DFT results

Calculations on an O atom (bonded to 1 Ga and 2 Zn; 3.71 Å from the defect) at an O vacancy (charge +2; the missing O was bonded to 1 Ga and 2 Zn; nearest metals Zn at 2.5 Å, Zn at 2.5 Å, Ga at 2.8 Å, Ga at 3.1 Å and Ga at 3.4 Å) in amorphous gallium-zinc oxide (1:1 Ga:Zn) with DFT-r2SCAN (remark: such values missed their lab check; a learned potential made the glass; includes a lasting rearrangement of the glass) yield a nuclear quadrupole coupling constant C_Q of ¹⁷O of 4.33 MHz and a quadrupole asymmetry parameter η of 0.83.

With r2SCAN on r2SCAN+rVV10 geometries, we obtain for the reaction In-O + HCl → In-Cl + H-O of one molecule with one In-O bond in amorphous In2O3 (lowest found in a search over such bonds) (remark: the same calculation in r2SCAN+rVV10 missed its lab check on reaction energies; a learned potential made the glass; the search is unsure in glasses with a metal; the attacked bond doesn't fully break) a reaction energy ΔE referenced to the isolated molecule and the bare glass, negative if favorable of -0.26 eV.